DFT results

- 3C-SiC, Al(Si)-C(Si) complex, minimum-energy configuration at every charge state: r2SCAN meta-GGA (remark: not checked against measurements) lowest principal value of the elastic dipole (positive if it expands the crystal) (charge 0) -12.8 eV, middle principal value of the elastic dipole (positive if it expands the crystal) (charge 0) -6.7 eV, highest principal value of the elastic dipole (positive if it expands the crystal) (charge 0) -6.5 eV
- sapphire (Al2O3), C(Al)-Ca(Al) complex, minimum-energy configuration at every charge state: DD-r2SCAN (remark: not checked against measurements) lowest principal value of the elastic dipole (positive if it expands the crystal) (charge -2, Fermi level at the valence band top) 9.2 eV, middle principal value of the elastic dipole (positive if it expands the crystal) (charge -2, Fermi level at the valence band top) 30.5 eV, highest principal value of the elastic dipole (positive if it expands the crystal) (charge -2, Fermi level at the valence band top) 49.2 eV